PdAl2 (Fm-3m, cubic); PET-MAD-S 1.6 (machine-learned potential) (remark: without LO-TO splitting); ω_max(Γ): 273 cm-1